First-principles data

1. Rb₂ZrCl₂I₄ (space group No. 12): r2SCAN (remark: doubtful) hole mass (harmonic mean over directions) 1.317 m_e
2. YAsV2O8 (space group I-4m2): LDA hole mass (harmonic mean over directions) 1.374 m_e
3. KBa₂O₆At (space group No. 148): optB86b-vdW hole mass (harmonic mean over directions) 2.273 m_e
4. Ca3Sn2PbTe6 (space group C2/m): LDA hole mass (harmonic mean over directions) 0.050 m_e, energy of mixing from CaSnTe2 and CaPbTe2 in the P4/mmm structure -0.068 meV/atom
5. BaY₂ZnSe₅ (space group No. 140): r2SCAN hole mass (harmonic mean over directions) 0.583 m_e
6. lithium hexafluoroplumbate(IV) (space group No. 162): r2SCAN (remark: doubtful) hole mass (harmonic mean over directions) 5.516 m_e
7. MgCu₂SiSeTe₃ (space group No. 8): PBEsol hole mass (harmonic mean over directions) 0.245 m_e
8. Ag₃VTe₄ (space group No. 215): r2SCAN hole mass (harmonic mean over directions) 0.463 m_e, shear modulus (Hill average) 8.43 GPa, Young's modulus (Hill average) 22.22 GPa, elastic constant C11 35.65 GPa, elastic constant C12 12.56 GPa